First-principles data

- KScHf2O6 in Amm2: DFT-r2SCAN mean atomic volume 13.6 Å^3/atom